Simulation summary

Zr2Hf2PtSe10 in P3m1, +1.5% uniaxial strain along [11-20]
functional: r²SCAN+rVV10
atomic volume: 24.9 Å³/atom

Ge2SeTe in No. 31
functional: GW (G0W0 from HSE06)
calculated smallest direct gap: 1.049 eV

NbTaTi2O8 in C222
functional: DFT-PBEsol
magnetization M: 0.11 μB per atom

CrSrO2 in No. 123, biaxial ε∥ = -1%, (100) plane
functional: hybrid DFT (HSE06)
calculated electronic band gap: 2.02 eV

LuScTa2O8 in P2, -0.75% biaxial strain in the (100) plane
functional: DFT (r2SCAN)
d_max from Sc to its first coordination shell: 2.200 angstrom
strain perpendicular to the (100) plane: 0.754 %

CsPbF3 in R3c
functional: DFT (r2SCAN)
calculated smallest direct gap: 4.018 eV

ZnAg2GeS4 in No. 121
functional: BEEF-vdW
E_form: -0.41 eV atom⁻¹
expt.: ZnAg2GeS4 (phase not stated): formation enthalpy -449.2 kJ/mol (298 K)

Pd6ScSb in No. 123, biaxial ε∥ = +1.2%, (100) plane
functional: SevenNet-l3i5 (machine-learned potential)
energy relative to the unstrained structure: 3.492 meV/atom
mean in-plane stress (negative in compression): 2.805 GPa